HSE run on HfZrO4 [Pc], N on O's site next to Sc on Hf's site, an ordered alloy, in its lowest form at each charge (remark: its two charges lie on unlike sites or axes; not checked against measurements) finished: (1+/0) defect level above the top of the valence band = 2.07 eV, pressure coefficient of the energy separation from the VBM up to the (+1/0) level = -2 meV/GPa, pressure coefficient of EC − ε(+1/0) = 13 meV/GPa
r²SCAN run on C substituted on the Si site at the CoSi2 (fluorite) Σ9 (221)[1-10] symmetric tilt boundary, segregant areal density 0.79 nm^-2 (remark: not checked against measurements) finished: lowest segregation energy relative to the same kind of site in bulk CoSi2 (negative if bound) = -1.24 eV
LDA run on bilayer of GaSe-type Ga2SSe (Se-Ga-Ga-S from the bottom) on HfS2 sliding from AbC AccA to AbC BaaB stacking, site letters run upward, cations lowercase and anions uppercase, layers constrained to equal in-plane lattice constants (remark: not checked against measurements) finished: lattice const. = 3.593 Å, shift in the vacuum electrostatic potential step, Δ(V_above − V_below) = -99.6 mV, 2D switchable OOP polarization (half the absolute change in dipole moment per area) = 0.441 pC/m, E_barrier for interlayer sliding out of AbC AccA stacking = 24.81 meV per unit cell, sliding energy barrier per unit area out of AbC AccA stacking = 2.219 meV/Å^2, sliding barrier per unit cell out of AbC BaaB stacking = 2.85 meV per unit cell
PBE0-D3(BJ)/SMD//B3LYP-D4 run on breaking of the Ge-O bond in a cluster model of SiGe, GeH(SiH3)2-OH, on reaction with HF2⁻ in the aqueous phase, associative attack at 1 molar etchant, with 3 more water molecules included explicitly (remark: this method missed its lab check) finished: overall free-energy barrier ΔG‡ (25 °C, largest climb from the reactants or any earlier minimum) = 49.6 kJ mol⁻¹, log10 of the Eyring rate constant per bond (s⁻¹) at 25 °C and 1 M etchant = 4.1
r²SCAN run on a-In–Ga–Zn–O with cation ratio In:Ga:Zn = 3:2:1, Zn atom (neighbours O at 1.92, 2.00, 2.01 and 2.05 Å; nearest metal Ga at 2.99 Å; 2.05 Å from the defect) at an O vacancy with one H 3.4 Å away (charge 0; as H on metal; the missing O was bonded to 1 Ga and 3 Zn; the metals nearest to the vacant site are Zn at 1.7 Å, Ga at 1.8 Å, Zn at 2.0 Å, In at 3.2 Å and Ga at 3.5 Å) (remark: not checked against measurements; a learned potential made the glass; the isotropic part lacks core polarization; this form is never the stable one in HSE06) finished: ⁶⁷Zn isotropic hf coupling = -9.5 MHz, principal value of A(⁶⁷Zn) with the smallest magnitude = -8.6 MHz, principal ⁶⁷Zn HFCC (middle in magnitude) = -9.0 MHz, ⁶⁷Zn hyperfine principal value (largest in magnitude) = -10.9 MHz
r2SCAN with semicore states run on amorphous indium-zinc oxide (5:1 In:Zn), In atom (bonded to 6 O at 2.17 to 2.28 Å), undefected host, quenched structure no. 6 (remark: such values missed their lab check, which had only other elements; a learned potential made the glass) finished: C_Q(¹¹⁵In) = 149 MHz
HSE run on Ga vacancy near the pseudomorphic Al0.25Ga0.75N/GaN(0001) interface, 6.1-Å depth in Al0.25Ga0.75N relative to interface 2, where Al0.25Ga0.75N meets the (000-1) N-face of GaN, 4 bonds to N (remark: one site in one model; this method missed its lab check) finished: E(0/-1) − EV, with EV of GaN = 1.32 eV, distance below the GaN CBM of the Fermi level at which charge states 0 and -1 have equal formation energy = 1.89 eV, E(0/-1) − EV, with EV of Al0.25Ga0.75N = 1.58 eV, distance below the Al0.25Ga0.75N CBM of the Fermi level at which charge states 0 and -1 have equal formation energy = 2.13 eV, E(-1/-2) − EV, with EV of GaN = 1.67 eV, distance below the GaN CBM of the Fermi level at which charge states -1 and -2 have equal formation energy = 1.54 eV
PBEsol on HSE06 geometries run on rutile tin(IV) oxide, Sb(Sn)-N(O), charge +1, spin 1/2, about Cs symmetry, nucleus: Sn with 5 O at 2.04 to 2.13 Å and 1 N at 2.14 Å, 2.14 Å from the atom with the most spin (remark: the isotropic part lacks core polarization) finished: isotropic ¹¹⁹Sn hyperfine coupling constant A_iso = 310 MHz, ¹¹⁹Sn dipolar hyperfine coupling T (A∥ = a_iso + 2T) = 7.60 MHz
PBE0-D3(BJ) on r2SCAN+rVV10 geometries run on amorphous Zr2Al2O7, reaction Al-O + H2 → Al-H + H-O of one molecule with one Al-O bond, mean over 3 typical bonds (remark: the same calculation in r2SCAN+rVV10 missed its lab check on reaction energies; a learned potential made the glass; the search is unsure in glasses with a metal; many such bonds gave no path; at some sites the attacked bond doesn't fully break) finished: reaction energy relative to the gas-phase molecule and the pristine glass (negative = exothermic) = 1.15 eV
r2SCAN+rVV10 run on H-terminated Ge(100)-(2×1) (one H per dimer atom), gain peak (mostly the N-C stretch of CH3 bonded to N; the higher in wavenumber of 2 such) in the infrared difference spectrum (after less before, reacting groups only, field normal to the surface, 20 cm-1 line width) of the step Ge-H* + Hf(NEtMe)4 → Ge-Hf(NEtMe)3* + HNEtMe, cell covering 1.3 square nanometres (remark: not checked against measurements; the product may have lower forms) finished: increase in infrared intensity per cell (equivalent single line of the same height) = 12 km/mol
r²SCAN run on diamond cubic elemental silicon, Pt(Si)-Al(Si), spin state with total moment 0 μB for defect charge +1 and 1 μB for defect charge 0 finished: mass-weighted displacement ΔQ between charge states +1 and 0 = 2.22 amu^½ Å, largest atomic displacement between the +1 and 0 charge states = 0.12 Å
B3LYP-D4/C-PCM run on Al–As oxidation by H2O2(aq) in AlAs modeled as the AlCl2(H2O)-AsH2 cluster, stepwise oxidation mechanism, 3 additional explicit waters, etchant concentration 1 mol/L (remark: this method missed its lab check; B3LYP-D4 and ωB97M-V disagree, so the saddle may be misplaced; the metal has fewer neighbors than in many solids, so may react far more easily than its film; the metal may hold too few waters; ωB97M-V's barriers on metals are below measured ones) finished: Gibbs energy change at 25 °C on going from the structure at the foot of the ωB97M-V barrier to the one at its top = 53.9 kJ mol⁻¹
r2SCAN+rVV10//rev-vdW-DF2 run on the reaction AlH3(N(CH3)3)* → AlH3* + N(CH3)3* on Al-terminated γ-TiAl(110) precovered with 8.8 Cl per nm², 1.37 nm² cell (remark: the same calculation in rev-vdW-DF2 missed its lab check on clean surfaces' barriers; the layer has a lower arrangement that the search missed; the surface itself rearranges; counts from the reactant's rearranged layer; the search may have missed a lower arrangement of the layer; may include a further rebuilding of the surface; the layer is metastable; only an estimate, as no saddle converged; the slab's lower magnetic state isn't used) finished: transition-state energy relative to the gas-phase reactant = -1.03 eV, transition-state destabilisation relative to the clean surface, both energies referenced to the gas (positive = less stable) = -0.01 eV
r²SCAN run on a-In–Ga–Zn–O with cation ratio In:Ga:Zn = 2:1:3, O atom (bonded to 2 In and 2 Zn; to 1 In and 3 Zn without the defect; 2.90 Å from the defect) at interstitial H (charge -1; as H on metal; nearest metals Zn at 1.5 Å, Zn at 1.8 Å, Zn at 1.9 Å, Zn at 2.9 Å and Zn at 3.4 Å) (remark: not checked against measurements; a learned potential made the glass; usually not the lowest form at this charge; includes a lasting rearrangement of the glass; without the cell's charged background, about 0.2 eV higher per unit of positive charge; with the core hole its sign may differ) finished: O 1s XPS binding energy shift (initial-state approximation) referenced to the mean of all O sites in the defect-free film = -0.19 eV, initial-state contribution to the O 1s binding energy shift, referenced to the same atom with no defect present = 0.21 eV
HSE06 ΔSCF on r2SCAN+rVV10 geometries run on bare β-Si3N4(10-10), C atom (in C3H9Si; bonded to 3 H and Si; C-Si 1.86 Å; one of 2 alike) of reacted SiMe3Cl (split into C3H9Si (on N) and Cl (on Si)), coverage 0.76 per nm² (remark: its lab check passed, but had no case like this; other products may be lower) finished: C 1s BE (vs. E_vac of the adsorbate-free surface, one-point calibration to experiment) = 288.94 eV
LAK on r2SCAN geometries run on amorphous indium-gallium oxide (1:1 In:Ga), O atom (bonded to 1 In and 2 Ga; 3.32 Å from the defect) at an O vacancy (charge +2; the missing O was bonded to 2 In and 1 Ga; nearest metals In at 2.3 Å, In at 2.4 Å, Ga at 3.3 Å, In at 3.4 Å and In at 3.6 Å) (remark: such values missed their lab check; a learned potential made the glass) finished: ¹⁷O C_Q = 5.10 MHz
r2SCAN+rVV10 on rev-vdW-DF2 geometries run on pristine (010) surface of β-Ga2O3, ordered monolayer of the amine C18H39N (R-NH2 → RNH2*, R = octadecyl), molecular coverage 4.37 nm⁻², 3 per periodic cell (remark: not checked against measurements; the uncoated surface has a lower, rebuilt form; includes a rearrangement of the surface) finished: SAM formation energy per molecule vs the unfunctionalized surface and gas-phase precursor (negative if exothermic) = -3.13 eV
ωB97X-D3(BJ) run on gas-phase formation of GeH3Cl and TiHCl3 from GeH4 and TiCl4 via ligand exchange finished: new Ge–Cl bond length in the first product = 2.15 Å, Mayer bond order between the newly bonded Ge and Cl atoms in the first product = 1.01, Hirshfeld atomic charge of germanium in product 1 = 0.33 e, newly formed Ti–H bond distance in product 2 = 1.65 Å, Mayer bond order of the second product's new titanium–hydrogen bond = 0.97, partial atomic charge of titanium in the second product (Hirshfeld method) = 0.44 e
r2SCAN+rVV10 on rescaled PBEsol geometries run on iridium [#225], N atom adsorption on the (111) surface, unreconstructed vicinal (332) surface, close-packed B-type steps (triangular microfacet), terrace width 12.5 Å, one N atom per 8.1 Å of step length (remark: this method missed its lab check) finished: E_terrace − E_step (total energies at the most stable site of each kind, positive if the step is preferred) = 0.43 eV, shift in step-edge energy per unit length for terrace-to-step transfer of nitrogen = -52 meV/Å, log10 enrichment factor of the preferred step site over the preferred terrace site from dilute-limit Boltzmann statistics at 25 °C = 7.2, log10 enrichment factor of the preferred step site over the preferred terrace site from dilute-limit Boltzmann statistics at 200 °C = 4.5, log10 enrichment factor of the preferred step site over the preferred terrace site from dilute-limit Boltzmann statistics at 400 °C = 3.2
HSE run on amorphous Al2O3 on amorphous SiO2, Si atom (bonded to 3 O at 1.61 to 1.72 Å; 1.4 Å from the defect's centre; 6.5 Å into the amorphous SiO2 from the other interface) at an O vacancy (charge 0; 5.9 Å into the amorphous SiO2 from the interface) in a stack (remark: one small model of the interface) finished: q_IAO(Si) in the ground state = 1.37 e
LAK on r2SCAN geometries run on InGaZnO4 in a low-density amorphous state at 5.24 g/cm³, In atom (neighbours O at 2.09, 2.10, 2.15, 2.18 and 2.22 Å; nearest metal Zn at 3.21 Å; 3.49 Å from the defect) at an O vacancy with one H 4.1 Å away (charge 0; as H on metal; the missing O was bonded to 2 In and 1 Zn; the metals nearest to the vacant site are In at 1.8 Å, In at 1.9 Å, Zn at 2.2 Å, Zn at 2.5 Å and In at 3.5 Å) (remark: not checked against measurements; a learned potential made the glass; the isotropic part lacks core polarization; this form is never the stable one in HSE06) finished: isotropic part of the ¹¹⁵In hyperfine tensor = 42.6 MHz, principal hyperfine parameter Aii of ¹¹⁵In (smallest in magnitude) = 41.6 MHz, middle eigenvalue of the In-115 hyperfine matrix (ordered by magnitude) = 42.3 MHz, ¹¹⁵In hyperfine coupling tensor principal component (largest in magnitude) = 44.0 MHz
r2SCAN+rVV10 run on α-cristobalite SiO2(101) slab bearing 4.9 single silanols (≡Si-OH) per square nanometer of surface, band of the Si-H stretch of SiH bonded to two N and O (one mode per cell) at the reacting site after the step O-SiMe3* + SiH(NMe2)3 → O-SiH(NMe2)2* + SiMe3(NMe2) (earlier: SiMe3(NMe2) binds at O-H and loses NMe2 as HNMe2), cell covering 1.6 square nanometres (remark: not checked against measurements; the product may have lower forms) finished: IIR per cell (E ⊥ surface) = 0.3 km/mol
r2SCAN+rVV10 run on Mo(110) surface with a 1/2 ML (2×1) oxygen overlayer in threefold sites, surface Mo atom (bonded to O and 10 Mo, and to Cl of the adsorbate; 1.1 Å below the adsorbate-free surface's top heavy atom) beside intact adsorbed MoOCl4, adsorbate coverage of 0.89 per nm² (remark: partly dissociated, with a bond stretched by over 18%; at best metastable, as a reacted form is lower) finished: length of the Mo–O bond = 2.06 Å, shortest Mo-Mo bond distance = 2.65 Å, maximum Mo–Mo bond length = 3.20 Å, length of the Mo-Cl bond to the adsorbed species = 2.50 Å
HSE run on 4H-carborundum, Cd(Si) center, 4H polytype, charge +1, spin 3/2, on the hexagonal site of Si, about C3v symmetry, nucleus: C with 4 Si at 1.88 to 1.89 Å, 2.88 Å from the atom with the most spin, mean of 3 alike, the higher in isotropic coupling's size of 2 such finished: A(¹³C) principal value (smallest in magnitude) = 2.06 MHz, intermediate-magnitude principal value of the ¹³C hyperfine tensor = 2.18 MHz, largest-magnitude principal value of the ¹³C hyperfine tensor = 7.25 MHz, core spin-polarisation contribution to the ¹³C Fermi contact term = -1.78 MHz